Simulation summary

LC-ωPBE-D3(BJ)/SMD//B3LYP-D4 with no outer waters predicts that the ligand-exchange equilibrium [ReO2F3(H2O)] + HF ⇌ [ReO2F3(HF)] + H2O in water (remark: not checked against measurements, and ωB97M-V/SMD's mean absolute error on binding constants is 8.1 log units) has a logarithm of the equilibrium constant (log_10 K) at 25 °C of -8.3.

ωB97M-V/SMD//B3LYP-D4 with 12 explicit outer waters predicts that the ligand-exchange equilibrium [WO2(OH)2(H2O)2] + H3PO4 ⇌ [WO2(H2PO4)(OH)(H2O)2] + H2O in water (ligand, in any protonation state: phosphate) (remark: not checked against measurements, and ωB97M-V/SMD's mean absolute error on binding constants is 1.8 log units) has a logarithm of the equilibrium constant (log_10 K) at 25 °C of 1.1 and a standard Gibbs free energy of reaction at 25 °C of -6.3 kJ/mol.

r2SCAN-D4/SMD//B3LYP-D4 with no outer waters predicts that the aqueous equilibrium [Ge(OH)6]²⁻ + C3H4O4 ⇌ [Ge(C3H2O4)(OH)4]²⁻ + 2 H2O (ligand, in any protonation state: malonate) (remark: not checked against measurements, and ωB97M-V/SMD's mean absolute error on binding constants is 8.1 log units) has a logarithm of the equilibrium constant (log_10 K) at 25 °C of 20.6.

ωB97M-V/SMD//B3LYP-D4 with 12 explicit outer waters predicts that the aqueous equilibrium [VO2(OH)2]⁻ + C4H6O6 ⇌ [VO2(C4H4O6)(H2O)]⁻ + H2O (ligand, in any protonation state: L-tartrate) (remark: not checked against measurements, and ωB97M-V/SMD's mean absolute error on binding constants is 1.8 log units) has a logarithm of the equilibrium constant (log_10 K) at 25 °C of 4.5 and a standard Gibbs free energy of reaction at 25 °C of -25.9 kJ/mol.